Simulation summary

With HISS, we obtain for a (001)-cut slab of YCoAl2 (about 14 Å thick, with germanium in place of the outermost aluminum) an electron work function of 4.35 eV.

With HSE06, we obtain for the (100) surface of Ta2Nb in I4/mmm (9.8 Å film) an electron work function of 3.63 eV.

With r2SCAN, we obtain for a (1 0 1) slab of Ta3WMn2 in P4/mmm (d_slab = 11.7 Å) an electron work function of 4.04 eV.

Calculations on the (110) surface of Pd2Ag2Al in I4/mmm (8.2 Å film) with r2SCAN+SOC yield an electron work function of 4.47 eV.

With HSEsol, we obtain for a (1 1 0) slab of Ti3GeC in Cmcm (d_slab = 6.0 Å) an electron work function of 3.54 eV.

Calculations on the (100) surface of VSiSb in P4/nmm (5.3 Å film) with HSE06 (remark: doubtful) yield an electron work function of 4.16 eV.

With BEEF-vdW, we obtain for the (100) surface of LaTaGe in P4/nmm (8.1 Å film) an electron work function of 3.47 eV.

With r2SCAN, we obtain for a (1 1 0) slab of Ca3Pd2Ag in P4/mmm (d_slab = 5.0 Å) an electron work function of 2.62 eV.

With PBEsol, we obtain for the (10-10) surface of Zr6CuAs2 in P-62m (6.4 Å film) an electron work function of 3.74 eV.

Calculations on a (10-10) slab of Zr2GaC MAX phase (d_slab = 14.3 Å) with PBEsol yield an electron work function of 3.75 eV.

Calculations on a (0 0 1) slab of PdCuSn in I4/mmm (d_slab = 13.5 Å) with PBEsol yield an electron work function of 4.61 eV.

With r2SCAN, we obtain for a (1 0 0) slab of MoNiSi in Pnma (d_slab = 8.9 Å) an electron work function of 4.83 eV.

Calculations on a (0 1 0) slab of CoCuInBi in Pmc2_1 (d_slab = 5.5 Å) with vdW-DF2 yield an electron work function of 4.44 eV.

Calculations on the (101) surface of RhPdBi4 in P4/mmm (11.6 Å film) with LDA yield an electron work function of 4.24 eV.

Calculations on a (10-10) slab of MgYNi2Ga2 in P-3m1 (d_slab = 14.4 Å) with vdW-DF2 yield an electron work function of 4.69 eV.

Calculations on a (11-20)-cut slab of AuBi2As (~10 Å thick, indexed on the ordered crystal's axes) with LDA yield an electron work function of 4.46 eV.